Simulation summary

Mn5Fe3Co4Si4 [P-43m] | GGA-PBEsol (remark: doubtful) | formation energy from the elements -0.45 eV atom⁻¹
orthorhombic YFeO3 [Pnma] | GGA-PBEsol | formation energy from the elements -2.48 eV atom⁻¹
Ge4 Si1 Ta3 [P-43m, #215] | PET-OMat-S (machine-learned potential) | formation energy from the elements 0.86 eV atom⁻¹
Br5 Cl1 Rb2 W1 [I4mm, #107] | HSE06 hybrid DFT (remark: doubtful: it includes the strain energy of another functional's geometry) | formation energy from the elements -1.18 eV atom⁻¹
YAlCO [P63mc] | GGA-PBEsol | formation energy from the elements -1.69 eV atom⁻¹
SrMgLaIn [F-43m] | r2SCAN meta-GGA | formation energy from the elements -0.36 eV atom⁻¹
Ag1 Ge1 In1 O4 [I-4, #82] | SevenNet-l3i5 (machine-learned potential) | formation energy from the elements -1.23 eV atom⁻¹
Ca2 Ga2 La1 Zn2 [R-3m, #166] | r2SCAN meta-GGA | formation energy from the elements -0.48 eV atom⁻¹